Computed values

amorphous indium zinc oxide with an atomic In:Zn ratio of 1:3, O atom (of a hydroxyl; neighbours Zn at 2.04 Å (which has 4 O), Zn at 2.07 Å (4 O), In at 2.31 Å (6 O); H at 1.005 Å; 1.01 Å from the defect) at interstitial H (charge +1; as a hydroxyl; nearest metals Zn at 2.2 Å, Zn at 2.5 Å, In at 2.7 Å, In at 2.8 Å and Zn at 2.8 Å) | r2SCAN with half a core hole (remark: such values missed their lab check; a learned potential made the glass) | O K-edge XAS onset shift vs. the same atom in the defect-free structure 1.65 eV | O K-edge absorption centroid shift relative to the same atom without the defect 1.21 eV
SiO2 on fully relaxed (001) Si0.25Ge0.75, Ge atom (bonded to 1 F at 1.75 Å, 1 Si at 2.45 Å and 2 Ge at 2.47 to 2.50 Å; bonded to the added F; 0.5 Å into the Si0.25Ge0.75 from the interface) at a Ge dangling bond (backed by two Ge and one Si) with added F (charge 0; 0.2 Å into the amorphous SiO2 from the interface) in a stack | PBEsol ΔSCF on HSE06 geometries (remark: atoms' shifts narrowly missed their lab check; one small model of the interface; the alloy is an ordered stand-in) | Ge 2p core-level shift relative to the same atom in the defect-free structure 0.56 eV | contribution of initial-state effects to the germanium 2p XPS shift compared with the same atom without the defect 0.38 eV | final-state contribution to the Ge 2p core-level shift relative to the same atom without the defect 0.18 eV
Al0.25Ga0.75N capped with Si3N4 on its polar surfaces, interstitial H (charge +1; 1.4 Å into the Al0.25Ga0.75N from the interface at the metal face (0001) of Al0.25Ga0.75N; nearest its centre are H at 0.0 Å, N at 1.0 Å and Ga at 2.0 Å) in a stack | PBEsol on HSE06 geometries (remark: atoms' shifts narrowly missed their lab check; one small model of the interface) | defect-induced initial-state N 1s core-level shift for one atom 1.0 Å from the defect center 0.81 eV | defect-induced initial-state Ga 2p core-level shift for one atom 2.0 Å from the defect center 1.32 eV | defect-induced initial-state Ga 2p core-level shift for one atom 2.3 Å from the defect center 0.42 eV | defect-induced initial-state Ga 2p core-level shift for one atom 2.4 Å from the defect center 0.45 eV | defect-induced initial-state N 1s core-level shift for one atom 2.4 Å from the defect center 0.62 eV | defect-induced initial-state Al 2p core-level shift for one atom 2.6 Å from the defect center 0.47 eV
antipolar orthorhombic (Pbca) HfO2 with La on 6.25% of the cation sites and compensating vacancies on 1.56% of the O sites, clamped to the polar phase's (111) plane at +3% biaxial strain, in its own lowest orientation, one quasi-random Hf30La2O63 cell | HSE06 on r2SCAN+rVV10 geometries (remark: not checked against measurements) | computed energy band gap (counting any defect levels) 5.76 eV
amorphous SiO2 with 4.1 × 10¹⁴ F atoms/cm², etch step (*O)SiF3 + CH3F(g) → *OCH3 + SiF4(g) (CH3F breaking the last Si-O back bond; once the site has reacted with 2 HF), at the silicon atom originally bound to fluorine at 1.56, 1.57 and 1.57 Å and to oxygen at 1.60 Å, with the 1.60 Å bond being cleaved, 1.45 nm² slab model | HSE06-D3(BJ)//r2SCAN+rVV10 with a CCSD(T) cluster correction (remark: not checked against measurements; one patch of a glass that a learned potential made; one site of one small amorphous model; the surface is metastable, as it has a lower form) | binding energy of the reactant to the surface (negative if bound) -0.34 eV | reaction energy ΔEr (free reactants → free products) -0.06 eV | reaction energy from separated reactants to adsorbed products -0.04 eV | desorption energy of the gas-phase product -0.02 eV
Ga(CH3)3 + GeH4 → GaH(CH3)2 + GeH3CH3 (gas-phase ligand exchange) | ωB97M-V//ωB97X-D3(BJ) | Eckart-barrier tunneling enhancement factor at the highest saddle point at 100 °C 1.1 | Eckart-barrier tunneling enhancement factor at the highest saddle point at 200 °C 1.1 | Eckart-barrier tunneling enhancement factor at the highest saddle point at 300 °C 1 | Eckart-barrier tunneling enhancement factor at the highest saddle point at 400 °C 1
elementary step Zr(CH3)2* → Zr(CH2)(CH3)* + H* on D0₂₃-type ZrAl3(110) with Al termination | rev-vdW-DF2 (remark: this method missed its lab check; the barrier may be too low, as DFT didn't follow the whole path) | activation barrier relative to the adsorbed reactant 0.91 eV
HfSiO4 in I41/amd, F on O's site, net spin 1 μB at charge 0 and 0 μB at charge -1 | HSE06 (remark: one charge is never the lowest (negative U); such energies were too low in their lab check) | vertical luminescence energy for conduction-band electron capture, initial defect charge 0 0.59 eV | vertical electron photoionization energy of the defect in charge state -1 4.35 eV | Eem for hole capture at q = -1 (vertical, if radiative) 2.90 eV | optical ionization energy (vertical) for hole detrapping from charge 0 6.65 eV
glassy Y2O3, reaction Y-O + HBr → Y-Br + H-O of one molecule with one Y-O bond, at one 2.2 Å bond picked for a low transition state, with the attacked Y bonded to 6 O, and the leaving O to 4 Y at angles of 92°, 113° and 136° to the bond, before the molecule comes | r2SCAN+rVV10 (remark: a learned potential made the glass) | q_Bader(attacked Y) 2.19 e | Bader charge of the leaving oxygen -1.44 e
scission of surface-bound CCCHO into surface-bound HCO and C2 on Ir(100) | rev-vdW-DF2 (remark: this method missed its lab check) | activation barrier relative to the adsorbed reactant 0.86 eV
Mo(CH2CHCH2)Cp(CO)2 adsorbed on Mo(321) precovered with 1.8 CH2CHCH2 per nm², slab area 1.67 × 10⁻¹⁴ cm² per cell | optB88-vdW//rev-vdW-DF2 (remark: the same calculation in rev-vdW-DF2 missed its lab check on clean surfaces; the layer rearranges into a higher form than its reference, and a lower one may exist; an adsorbate's ring lies on the surface, and has nearly left its metal; the search may have missed a lower arrangement of the layer) | adsorbate binding energy (negative = attractive) -4.67 eV
the reaction Pt(CH3)2(CO)2* → Pt(CH2)(CH3)(CO)2* + H* on Si-terminated PtSi(011) (axes b < a < c) precovered with 2.5 H per nm², 1.58 nm² cell | harmonic transition-state theory on RPBE//rev-vdW-DF2 (remark: may be too fast, as any rise to the separated fragments isn't counted) | log10(reaction probability per collision from the gas) at 300 °C, site blocking by the layer ignored -15.9